- reduced-density amorphous InGaZnO4 (ρ = 5.53 g cm⁻³), O atom (bonded to 2 Ga and 1 Zn; 3.45 Å from the defect) at an O vacancy (charge +2; the missing O was bonded to 2 In and 1 Ga; nearest metals In at 2.4 Å, In at 2.5 Å, Ga at 2.9 Å, Ga at 3.0 Å and Zn at 3.1 Å): r2SCAN meta-GGA (remark: not checked against measurements; a learned potential made the glass; without the cell's charged background, about 0.2 eV higher per unit of positive charge; with the core hole its sign may differ) initial-state O 1s binding-energy shift (relative to its element's mean in the defect-free film) -0.27 eV, initial-state O 1s binding-energy shift (relative to the same atom without the defect) 0.22 eV